First-principles data

According to rev-vdW-DF2, the F-transfer step from adsorbed W(C2H5)F to the W(110) surface, W(C2H5)F* → W(C2H5)* + F* has a W-F distance in the transition state (breaking bond) of 3.07 Å, a magnitude of the transition state's imaginary frequency (rigid slab) of 169 cm-1, a net Bader charge on the adsorbate in the transition state of -0.86 e and a zero-point correction to the forward barrier of -0.02 eV.

At the rev-vdW-DF2 level, adsorbed WF2 + adsorbed H → adsorbed WF + adsorbed HF on Si-terminated tetragonal WSi2(112) (remark: the saddle is only one stage's, and another may be higher; DFT didn't follow the whole path) shows a W-F distance in the transition state (breaking bond) of 2.21 Å, a F-H distance in the transition state (forming bond) of 1.24 Å, a magnitude of the transition state's imaginary frequency (rigid slab) of 1180 cm-1, a net Bader charge on the adsorbate in the transition state of -0.07 e and a zero-point correction to the forward barrier of -0.08 eV.